DFT results

C₆H₄CdNO₅P [No. 14] by r²SCAN+rVV10 -> convex hull distance ΔE_hull 209 meV atom⁻¹, crystal binding energy relative to isolated atoms 5.20 eV per atom, mass density 2.68 g/cc
CaRuPtSi2 [I-4m2] by r2SCAN -> compression modulus 138 GPa
thallium nitrite [No. 152] by r2SCAN -> mh* (ab plane) 3.5 mₑ, hole effective mass along the c axis 2.1 mₑ
Ba1 Ca1 S4 Si1 [No. 11] by r²SCAN+rVV10 -> average net Bader charge per Ba atom 1.53 e, average net Bader charge per Ca atom 1.55 e, average net Bader charge per Si atom 2.72 e, average net Bader charge per S atom -1.45 e